1. CaSeBr (space group C2/m, No. 12): HSE06 hybrid DFT calculated least direct gap 2.07 eV, calculated band gap with spin-orbit coupling 1.77 eV
2. WFe2Zn (space group Fm-3m, No. 225): r2SCAN meta-GGA electrons per atom (filled shells, W 5d) 5.3, band centre from the Fermi level (filled shells, W 5d) -2.71 eV, electrons per atom (filled shells, Fe 3d) 6.8, band centre from the Fermi level (filled shells, Fe 3d) -2.50 eV, electrons per atom (filled shells, Zn 3d) 9.9, band centre from the Fermi level (filled shells, Zn 3d) -7.37 eV
3. La4AuGeO (space group Cmcm): r2SCAN meta-GGA states at the Fermi level per eV per atom of its element (La 5d) 0.73, states at the Fermi level per eV per atom of its element (La 4f) 0.092, states at the Fermi level per eV per atom of its element (Au 5d) 0.056, states at the Fermi level per eV per atom of its element (Ge 4s) 0.009, states at the Fermi level per eV per atom of its element (Ge 4p) 0.13, states at the Fermi level per eV per atom of its element (O 2p) 0.020
4. AcRuO4Cl (space group C2/m): r2SCAN meta-GGA field gradient Vzz (Cl) 2.57 ×10²¹ V/m², field gradient's asymmetry (Cl) 0.22, quadrupole coupling size (Cl) 5.07 MHz, highest NQR line (Cl) 2.56 MHz
5. CaMnIrP2 (space group I-4m2, No. 119): r2SCAN meta-GGA formation energy -0.89 eV per atom
6. Pd12Cu3Sn (space group P4/mmm, No. 123): r2SCAN meta-GGA mean Bader basin volume (Pd) 15.4 Å³, mean Bader basin volume (Cu) 11.3 Å³, mean Bader basin volume (Sn) 14.9 Å³
7. Hf3Mn7Fe2 (space group R-3m, No. 166): r2SCAN meta-GGA formation energy -0.03 eV per atom
8. V2O3F (space group Cmcm, No. 63): HSE06 hybrid DFT calculated least direct gap 2.05 eV